Calculated properties

La3AgO6 in P2/m, (110) surface, 12.7 Å film by r²SCAN -> calculated E_g^dir 1.319 eV